Simulation summary

Formula  Method  Remark  Migration energy of the substitutional copper–aluminum vacancy complex along [1-10] [eV]  Migration energy of the substitutional copper–aluminum vacancy complex along [11-4] [eV]  E_m(Cu_i) along [1-10], interstitial or interstitialcy [eV]  E_m(Cu_i) along [11-4], interstitial or interstitialcy [eV]
Cu diffusion along the Σ9 (221)[1-10] symmetric tilt grain boundary in fcc Al  RPBE  the same calculation in r2SCAN missed its lab check  0.46  0.79  0.44  0.92